DFT results

RPBE run on RuAl [Pm-3m], S on Al's site near Al on Ru's site (remark: not checked against measurements; may not be converged with the cell's size) finished: formation energy relative to that of S on Ru's site = -0.19 eV